DFT results

According to r2SCAN, InAs in F-43m, no. 216 (in tension along [111], other stresses relaxed) has a bond distance r_In–As (bond with the largest elongation, ε_tensile = 0%) of 2.646 Å, a bond distance r_In–As (bond with the largest elongation, ε_tensile = 1%) of 2.659 Å, a bond distance r_In–As (bond with the largest elongation, ε_tensile = 2.5%) of 2.680 Å, a bond distance r_In–As (bond with the largest elongation, ε_tensile = 5%) of 2.720 Å, a bond distance r_In–As (bond with the largest elongation, ε_tensile = 7.5%) of 2.767 Å and a bond distance r_In–As (bond with the largest elongation, ε_tensile = 10%) of 2.824 Å.